SiO2 on 4H-SiC(1-100), Si atom (bonded to 4 C at 1.86 to 1.89 Å; 2.6 Å from the defect's centre; 4.7 Å into the 4H-SiC from the interface) at interstitial H (charge +1; 2.9 Å into the 4H-SiC from the interface) in a stack by HSE06 (remark: one small model of the interface) -> q_Si (IAO, ground state) 1.07 e